Computed values

Be1 Ga2 Si3 Th2 (#194)
functional: r2SCAN meta-GGA
net moment: 0.00 μB per atom

F1 Mg1 O4 Si1 Y1 (#15)
functional: HSE06 hybrid DFT
calculated least direct gap: 7.20 eV

Bi1 Cs3 S4 (#62)
functional: r2SCAN+rVV10
volume: 36.6 Å³ per atom

Cd1 Ga35 N36 (#156)
functional: r2SCAN meta-GGA
bulk modulus: 193 GPa

Ga2 Ni7 O10 (#2)
functional: r2SCAN+U
density: 6.51 g/cm³

Ba4 K1 Mg4 Na7 O32 P8 (#1)
functional: r2SCAN meta-GGA
energy of formation: -2.79 eV per atom

Ba1 Ga1 Pt1 (#187)
functional: r2SCAN meta-GGA
net moment: 0.00 μB per atom

Sr4Bi2O (I4/mmm)
functional: G0W0@r2SCAN (with r2SCAN's spin-orbit coupling added)
calculated least direct gap by G0W0 with spin-orbit coupling: 1.52 eV
calculated excess of the least direct gap over the band gap by G0W0 with spin-orbit coupling: 0.10 eV